At the r2SCAN+SOC level, a neutral H interstitial in Mg2Ag3In (Cmmm) (36-atom cell, from the pure elements) (remark: doubtful: it includes the strain energy of another functional's geometry) shows a formation energy E_f of 0.58 eV.